{"formula": "BiIrBr6", "sg": "C2, no. 5", "xc": "r2SCAN shifted to the HSE06 gap + spin-orbit coupling", "n∞": 2.31, "high-frequency dielectric constant ε∞": 5.34, "index of refraction at 589 nm": 2.54, "long-wavelength Δn": 0.133, "optical anisotropy Δn (589 nm)": 0.223, "direct optical absorption onset E_onset at 1 μm⁻¹ [eV]": 2.37}
{"formula": "AgAlF5", "sg": "Immm, no. 71", "xc": "r2SCAN shifted to the HSE06 gap", "n∞": 1.54, "high-frequency dielectric constant ε∞": 2.38, "index of refraction at 589 nm": 1.58, "long-wavelength Δn": 0.107, "optical anisotropy Δn (589 nm)": 0.119, "Abbe number": 12}
{"formula": "ThVO4Br", "sg": "C2/m", "xc": "r2SCAN shifted to the HSE06 gap", "n∞": 2.07, "high-frequency dielectric constant ε∞": 4.30, "index of refraction at 589 nm": 2.15, "long-wavelength Δn": 0.204, "optical anisotropy Δn (589 nm)": 0.232, "Abbe number": 20}
{"formula": "LiCaGaN2", "sg": "P21/c, no. 14", "xc": "r2SCAN shifted to the HSE06 gap", "n∞": 2.25, "high-frequency dielectric constant ε∞": 5.08, "index of refraction at 589 nm": 2.34, "long-wavelength Δn": 0.054, "optical anisotropy Δn (589 nm)": 0.064, "Abbe number": 19}
{"formula": "scheelite-type sodium lanthanum tungstate", "sg": "I-4, no. 82", "experiment": "NaLaW2O8 (I41/a): refractive index 1.95 (single crystal, approximate, 1% Nd-doped laser crystal)", "xc": "r2SCAN shifted to the HSE06 gap", "n∞": 1.97, "high-frequency dielectric constant ε∞": 3.90, "index of refraction at 589 nm": 2.01, "long-wavelength Δn": 0.036, "optical anisotropy Δn (589 nm)": 0.038, "Abbe number": 37}
{"formula": "AmS2I2", "sg": "P-1", "xc": "r2SCAN+rVV10 shifted to the HSE06 gap", "n∞": 3.18, "high-frequency dielectric constant ε∞": 10.1, "index of refraction at 589 nm": 1.76, "long-wavelength Δn": 0.759, "optical anisotropy Δn (589 nm)": 0.772, "direct optical absorption onset E_onset at 1 μm⁻¹ [eV]": 0.79}
{"formula": "MgTiI4", "sg": "P2/m, no. 10", "xc": "r2SCAN+U+rVV10 shifted to the HSE06 gap", "n∞": 2.09, "high-frequency dielectric constant ε∞": 4.39, "index of refraction at 589 nm": 2.17, "long-wavelength Δn": 0.062, "optical anisotropy Δn (589 nm)": 0.080, "direct optical absorption onset E_onset at 1 μm⁻¹ [eV]": 2.73}
{"formula": "Cs2Te5", "sg": "Cmcm", "xc": "r2SCAN+rVV10 shifted to the HSE06 gap", "n∞": 3.20, "high-frequency dielectric constant ε∞": 10.2, "index of refraction at 589 nm": 3.83, "long-wavelength Δn": 0.360, "optical anisotropy Δn (589 nm)": 2.155, "direct optical absorption onset E_onset at 1 μm⁻¹ [eV]": 1.35}